Task: estimate the r2SCAN molecular dynamics result for the recoil ejection of AlF from the surface of pristine Al(110) after an uptake of 13.3 F atoms nm⁻² (kick along the outward normal to the group AlF as a whole with ligands that it shared with its neighbours, which has 1 Al-Al, 5 Al-F and 1 F-Al bonds to the surface and whose Al lies 2.37 Å below the highest atom, 0.90 nm² cell at 0 K, one trajectory after a recoil of 12.36 eV).
Answer: rise of the AlF (at 103 fs) 3.56 Å and rise of the AlF (at 129.15 fs) 4.03 Å